formula, symmetry, case, method, result
alpha-Ti2Se, -, "Se(3d) photoemission peak, reference: 2H-NbSe2, in space group 194", r2SCAN, binding energy with respect to EF 55.39 eV; XPS chemical shift 2.29 eV; initial-state contribution to the core-level shift 2.05 eV; screening contribution to ΔEB 0.25 eV
La4Ni3O10, I4/mmm, Ni 2p3/2 core level, r2SCAN+U, binding energy with respect to EF 856.47 eV
ScHfCo2Al4, No. 38, "Sc(2p) photoemission peak, reference: scandium, in space group 194", r2SCAN, binding energy with respect to EF 398.40 eV; XPS chemical shift 0.10 eV; initial-state contribution to the core-level shift -0.24 eV; screening contribution to ΔEB 0.34 eV
Mg2Ni, No. 140, "Mg(2p) photoemission peak, reference: magnesium, in space group 194", r2SCAN, binding energy with respect to EF 48.78 eV; XPS chemical shift -0.72 eV; initial-state contribution to the core-level shift -0.93 eV; screening contribution to ΔEB 0.21 eV
ScCo12B6, No. 166, "Sc(2p) photoemission peak, reference: scandium, in space group 194", r2SCAN, binding energy with respect to EF 399.42 eV; XPS chemical shift 1.12 eV; initial-state contribution to the core-level shift 1.15 eV; screening contribution to ΔEB -0.03 eV
Ti3GaC2 MAX phase, -, "C(1s) photoemission peak, reference: graphite, in space group 194", r2SCAN, binding energy with respect to EF 281.60 eV; XPS chemical shift -2.80 eV; initial-state contribution to the core-level shift -1.56 eV; screening contribution to ΔEB -1.24 eV
ordered Zr0.25Ti0.75N, No. 221, "Ti(2p) photoemission peak, reference: titanium, in space group 194", r2SCAN, binding energy with respect to EF 454.75 eV; XPS chemical shift 0.95 eV; initial-state contribution to the core-level shift 1.22 eV; screening contribution to ΔEB -0.27 eV
SrNbO3, Pnma, "Sr 3d core level, reference: strontium, in space group 225", r2SCAN, binding energy with respect to EF 134.89 eV; XPS chemical shift 0.69 eV; initial-state contribution to the core-level shift -0.25 eV; screening contribution to ΔEB 0.94 eV